crystal; symmetry; case; theory; remark; result
Ti₃Sn; #221; -; optB88-vdW; -; density of states within about 0.4 eV of the Fermi energy 1.537 states/eV per atom
Hf2TiCrN4; I-4m2; (100) surface, 10.9 Å film; GGA-PBEsol; -; E_surf 1.41 J m⁻²
ZrTi₂C₃; #139; -; BEEF-vdW; -; density of states within about 0.2 eV of the Fermi energy 0.143 states/eV per atom
alpha-GeSe; Pnma; Br substituting for Se, 1 in 16; LDA; doubtful; substitutional energy -0.28 eV
iron trigallide (FeGa₃); #136; Na on the Fe site (NaFe), 1 in every 8 substituted; GGA-PBEsol; doubtful; "total spin magnetic moment of the cell 0.333 Bohr magnetons; maximum local spin moment 0.078 Bohr magnetons"
Ca₂Pt₂In (100) surface; #15; 14.5 Å thick; optB88-vdW; -; density of states within about 0.2 eV of the Fermi energy 0.482 states/eV per atom
Zr₂PtGa₂; #127; neutral Zr antisite on the Ga site (ZrGa), 30 atoms per supercell, pure elements as reference; PET-OMAD-S (machine-learned potential); -; E_f 2.56 eV
ordered TiPtSe₂.₅Te₁.₅; #156; neutral missing Se atom (VSe) (site 1 of 5), 36 atoms per supercell, pure elements as reference; rVV10; -; E_f 1.71 eV
ferrous pyrophosphate (Fe₂P₂O₇); #14; -; HSE06; -; min. internuclear distance 1.517 Å
Y3In3ZrTe8; R-3m; As substituting for Te (6-fold site), 12.5% As; GGA-PBEsol; -; theoretical energy gap between occupied and unoccupied states 0.000 eV
TiTaAl₂; #123; neutral missing Ta atom (VTa), 32-atom supercell; r2SCAN+D3(BJ); -; density of states within about 0.4 eV of the Fermi energy 0.576 states/eV per atom
AgCu₆; #148; -; r2SCAN+SOC; -; density of states within about 0.4 eV of the Fermi energy 0.287 states/eV per atom